Mn<sub>2</sub>BiSe (space group C2/m) / HSE06 / total magnetic moment per atom 2.31 μB per atom
PtIrCu<sub>2</sub> (space group Fm-3m), at the lattice parameters of PtAgCu<sub>2</sub> / r2SCAN / total magnetic moment per atom 0.34 μB per atom
MgScCo<sub>4</sub> (space group F-43m) / r²SCAN+rVV10 / total magnetic moment per atom 0.94 μB per atom
CsNdS<sub>2</sub> (space group P6<sub>3</sub>/mmc), under biaxial strain of -1.5% in the (0001) plane / PBEsol / total magnetic moment per atom 0.75 μB per atom